- Y₂RhSn (P2₁/m): r²SCAN D(EF) 0.42 per eV per atom
- CaMg₃Sn₂ (C2/m): r²SCAN D(EF) 0.34 per eV per atom
- Pt2CrSe6 (C2/m): r2SCAN+rVV10 D(EF) 0.40 per eV per atom
- Nb4Mo2Ge3C3 (C2/c): r²SCAN D(EF) 0.51 per eV per atom
- HfZrMoPt (F-43m): r²SCAN D(EF) 0.37 per eV per atom
- Li2SrYF8 (I-4): r²SCAN D(EF) 0.85 per eV per atom
- NiRhCu₆ (P4/mmm): r²SCAN D(EF) 0.69 per eV per atom
- TiTa₆Mo₂ (C2/m): r²SCAN D(EF) 0.98 per eV per atom
- Sc₃MgN (Pm): r²SCAN D(EF) 0.59 per eV per atom
- Rb3Na2IrO6 (C2/m): r²SCAN D(EF) 0.52 per eV per atom
- IrSnAs (P2₁/c): r²SCAN D(EF) 0.38 per eV per atom
- Sr₄In₃Ga (Pmm2): r²SCAN D(EF) 0.52 per eV per atom
- Ba2YO4 (I4/mmm): r²SCAN D(EF) 0.56 per eV per atom
- Sc₂InS (R3̄m): r²SCAN D(EF) 0.50 per eV per atom
- Ti3Rh2Zn (P4/mmm): r²SCAN D(EF) 0.94 per eV per atom
- Sr₂Rh₂Ga (Immm): r²SCAN D(EF) 0.48 per eV per atom
- FePd₂Zn (P4/mmm): r²SCAN D(EF) 0.45 per eV per atom
- MgAg₆Au (P4/mmm): r²SCAN D(EF) 0.25 per eV per atom
- C15 TiFe₂: r²SCAN D(EF) 0.70 per eV per atom
- La₂Ir₃Sb₄ (Pnma): r²SCAN D(EF) 0.58 per eV per atom
- V₃C₂ (R3̄c): r²SCAN D(EF) 0.71 per eV per atom
- NbRu₂Zn (P4/mmm): r²SCAN D(EF) 0.53 per eV per atom
- La₃Ag₅Zn₆ (Immm): r²SCAN D(EF) 0.49 per eV per atom
- Pd₈SnBi₂ (C2/m): r²SCAN D(EF) 0.40 per eV per atom
- Ba₂NiSn₆ (P3̄m1): r²SCAN D(EF) 0.38 per eV per atom
- ZrSbH (P6̄m2): r²SCAN D(EF) 0.003 per eV per atom
- Ba₂MgAg (Cmcm): r²SCAN D(EF) 1.02 per eV per atom
- YbRhIn₅ (P4/mmm): r²SCAN D(EF) 0.37 per eV per atom
- Nb₄VGa₃ (I4/mcm): r²SCAN D(EF) 0.55 per eV per atom
- Y₅Au₂ (C2/c): r²SCAN D(EF) 0.83 per eV per atom
- MgCoSn₄ (P4/mmm): r²SCAN D(EF) 0.50 per eV per atom
- MoOI₂ (C2/m): r2SCAN+U+rVV10 D(EF) 0.12 per eV per atom